Simulation summary

compound & space group & functional & result \\
\hline
CaCo2Mn4O12 & C2 & r²SCAN+U+rVV10 shifted to the HSE06 gap & refractive index n (λ → ∞) 2.31; electronic dielectric constant 5.36; 589 nm refractive index 2.43; long-wavelength Δn 0.367; refractive-index anisotropy at 589 nm 0.423; Abbe's number 15 \\
RbFeF4 & P4/mmm & r²SCAN+U shifted to the HSE06 gap & refractive index n (λ → ∞) 1.50; electronic dielectric constant 2.25; 589 nm refractive index 1.52; long-wavelength Δn 0.022; refractive-index anisotropy at 589 nm 0.025; Abbe's number 43 \\
KLaZrO4 & P-421m & r²SCAN shifted to the HSE06 gap & refractive index n (λ → ∞) 1.90; electronic dielectric constant 3.62; 589 nm refractive index 1.93; long-wavelength Δn 0.063; refractive-index anisotropy at 589 nm 0.065; Abbe's number 41 \\
BaSiTeO6 & P312 & r²SCAN shifted to the HSE06 gap & refractive index n (λ → ∞) 1.77; electronic dielectric constant 3.14; 589 nm refractive index 1.79; long-wavelength Δn 0.035; refractive-index anisotropy at 589 nm 0.038; Abbe's number 51 \\
ordered Rb1.5K0.5MgH4 & P-3m1 & r²SCAN shifted to the HSE06 gap & refractive index n (λ → ∞) 1.60; electronic dielectric constant 2.57; 589 nm refractive index 1.64; long-wavelength Δn 0.004; refractive-index anisotropy at 589 nm 0.004; Abbe's number 23 \\
RbHg5Br11 & C2/m & r²SCAN+rVV10 shifted to the HSE06 gap & refractive index n (λ → ∞) 2.04; electronic dielectric constant 4.17; 589 nm refractive index 2.12; long-wavelength Δn 0.337; refractive-index anisotropy at 589 nm 0.378; Abbe's number 18 \\
Li4PTe & P-1 & r²SCAN shifted to the HSE06 gap & refractive index n (λ → ∞) 2.47; electronic dielectric constant 6.12; 589 nm refractive index 2.80; long-wavelength Δn 0.385; refractive-index anisotropy at 589 nm 0.703; direct-transition absorption onset at α = 1 × 10⁴ cm⁻¹ 2.43 eV \\
Gd3Si2O6Cl5 & C2/m & r²SCAN shifted to the HSE06 gap & refractive index n (λ → ∞) 1.69; electronic dielectric constant 2.87; 589 nm refractive index 1.71; long-wavelength Δn 0.040; refractive-index anisotropy at 589 nm 0.044; Abbe's number 57 \\